With HISS, we obtain for a stack of SiO2 on the polar faces of Al0.25Ga0.75N (interface 1, the metal face, (0001), of Al0.25Ga0.75N against SiO2) (remark: one small model of the interface; the same calculation in HSE06 missed its lab check) a valence band offset (VBM of Al0.25Ga0.75N less that of amorphous SiO2) of 1.26 eV and a conduction band offset (CBM of amorphous SiO2 less that of Al0.25Ga0.75N) of 2.68 eV. With TASK, we obtain for a stack of Si3N4 on GaN(1-100) (interface ID: 1) (remark: one small model of the interface; the same calculation in HSE06 missed its lab check) a valence band offset (VBM of GaN less that of amorphous Si3N4) of -0.77 eV and a conduction band offset (CBM of amorphous Si3N4 less that of GaN) of 2.17 eV.